bare TiN(100) versus amorphous Si3N4 with 4.3 NH2 and 4.3 NH per nm², initial uptake of RuO4 after the inhibitor benzotriazole (100 Pa; a full layer wherever it stays), precursor at 10 Pa
functional: transition-state theory on optB88-vdW//r2SCAN+rVV10 (no better than guessing on published processes)
remark: r2SCAN+rVV10 missed its lab check on sticking probabilities; first steps on ideal surfaces, not a film's selectivity; one patch of a glass that a learned potential made; the limits are for a further step that takes 1 s or no time; the slab has a lower form; this approach missed its lab check on selectivity; uptake on Si3N4 may be too low; uptake on TiN(100) is rough
lower end of the estimated range of log10 of the TiN(100) versus Si₃N₄ uptake-rate ratio at 350 °C: -0.2
log10(r_TiN(100)/r_Si₃N₄) upper bound (350 °C): 1.8